When In8PdCe2 (P4/mmm, no. 123) is calculated with r2SCAN meta-GGA, the electrons per atom (filled shells, Ce 5d) is 2.6, the band centre from the Fermi level (filled shells, Ce 5d) is -2.31 eV, the electrons per atom (filled shells, Ce 4f) is 1.1, the band centre from the Fermi level (filled shells, Ce 4f) is -0.44 eV, the electrons per atom (filled shells, Pd 4d) is 9.3 and the band centre from the Fermi level (filled shells, Pd 4d) is -3.63 eV.
We ran r2SCAN meta-GGA on PdCaBaO3 (C2/m, no. 12) and found that its energy above hull is 50 meV/atom, its cohesive energy is 5.04 eV/atom and its density is 6.03 g/cm³.
We ran r2SCAN meta-GGA on Zr2VB6 (P6/mmm) and found that its mean Bader charge (Zr) is 1.65 e, its mean Bader charge (V) is 1.26 e and its mean Bader charge (B) is -0.76 e.
We ran r2SCAN meta-GGA on Cu2Pd6Ti (C2/m, no. 12) and found that its interband ε2 (3 eV) is 15 and its interband ε2 (5 eV) is 5.9.
We ran r²SCAN+rVV10 on AuSnSe2 (R-3m) and found that its mean Bader charge (Au) is 0.04 e, its mean Bader charge (Sn) is 1.13 e and its mean Bader charge (Se) is -0.59 e.
When Ba2NiCuN (P4/mmm) is calculated with r2SCAN meta-GGA, the plasma frequency is 3.37 eV, the rms Fermi velocity is 4.72 ×10⁵ m/s, the resistivity times mean free path is 21.7 ×10⁻¹⁶ Ω m², the lowest plasma frequency is 2.97 eV, the highest plasma frequency is 4.04 eV and the resistivity times mean free path along best axis is 14.1 ×10⁻¹⁶ Ω m².
When SrLiSeBr (R-3m, no. 166) is calculated with r²SCAN+SOC, the valence spin splitting is 0.00 meV, the valence spin splitting coefficient α is 0.00 eV Å, the conduction spin splitting is 0.00 meV and the conduction spin splitting coefficient α is 0.00 eV Å.
We ran r2SCAN meta-GGA on Sn6PtSb (C2/m, no. 12) and found that its mean Bader charge (Pt) is -1.22 e, its mean Bader charge (Sn) is 0.27 e and its mean Bader charge (Sb) is -0.40 e.
We ran r²SCAN+rVV10 on Cs2Se3S2 (C2/m, no. 12) and found that its field gradient Vzz (Cs) is -5.04 ×10²¹ V/m², its field gradient's asymmetry (Cs) is 0.90, its quadrupole coupling size (Cs) is 0.418 MHz, its highest NQR line (Cs) is 0.082 MHz, its field gradient Vzz (S) is 24.0 ×10²¹ V/m² and its field gradient's asymmetry (S) is 0.39.
When Nb2LaO6 (C2/m, no. 12) is calculated with r2SCAN meta-GGA, the mean Bader basin volume (La) is 19.3 Å³, the mean Bader basin volume (Nb) is 9.6 Å³ and the mean Bader basin volume (O) is 14.9 Å³.
We ran r2SCAN meta-GGA on Tl2Te3O7 (P-1, no. 2) and found that its nearest neighbours (Te–O) is 1.84 Å and its nearest neighbours (Tl–O) is 2.48 Å.
When TlKCs2Br6 (Fm-3m, no. 225) is calculated with r²SCAN+rVV10, the electron density of states mass is 0.44 m_e, the effective density of conduction states at 300 K is 7.3e+18 per cm³, the distance to the next conduction band is 3.38 eV, the hole mass is 2.4 m_e, the hole density of states mass is 8.4 m_e and the effective density of valence states at 300 K is 6.1e+20 per cm³.
We ran r²SCAN shifted to the HSE06 gap on WSrBa2O6 (R-3, no. 148) and found that its onset of direct absorption at 1 per μm is 4.80 eV, its calculated onset above band gap is 0.35 eV, its onset of direct absorption at 10 per μm is 4.94 eV, its direct absorption at 589 nm is 0.00 per μm and its efficiency of an ideal solar cell 0.5 μm thick by direct absorption is 0.0 %.
We ran r²SCAN+U on CoZnMg6O8 (P4/mmm, no. 123) and found that its electron density of states mass is 18 m_e, its effective density of conduction states at 300 K is 1.8e+21 per cm³, its distance to the next conduction band of its spin is 0.16 eV, its hole mass is 1.5 m_e, its hole density of states mass is 1.9 m_e and its effective density of valence states at 300 K is 6.5e+19 per cm³.
We ran r2SCAN meta-GGA on monoclinic erbium ultraphosphate and found that its mean Bader basin volume (Er) is 12.1 Å³, its mean Bader basin volume (P) is 2.9 Å³ and its mean Bader basin volume (O) is 16.0 Å³.
We ran r2SCAN meta-GGA on InCo6Zr12 (Im-3, no. 204) and found that its plasma frequency is 2.00 eV, its rms Fermi velocity is 1.58 ×10⁵ m/s and its resistivity times mean free path is 22.3 ×10⁻¹⁶ Ω m².